Q: What does r2SCAN with spin–orbit coupling give for Ta2VF12 (space group P-1)?
A: The MAE per unit volume is 0.023 MJ/m³, the MAE is 0.029 meV per magnetic atom and the magnetic polarization J (spin only) is 0.17 T.